Simulation summary

Calculations on a Zn atom (bonded to 4 O; 3.24 Å from the defect) at an O vacancy holding one H (charge +1; as H on metal; the missing O was bonded to 1 In, 1 Ga and 1 Zn; nearest metals Ga at 1.5 Å, Zn at 2.4 Å, In at 3.3 Å, Zn at 3.4 Å and Zn at 3.4 Å) in amorphous InGaZnO₄ with a low mass density of 5.24 g cm⁻³ with r2SCAN (remark: not checked against measurements; a learned potential made the glass; without the cell's charged background, about 0.2 eV higher per unit of positive charge; with the core hole its sign may differ) yield an initial-state contribution to the Zn 1s binding energy shift from the average over Zn atoms in the defect-free film of 0.05 eV and a ΔEB(Zn 1s, initial state) with respect to the same site in the defect-free cell of -0.12 eV.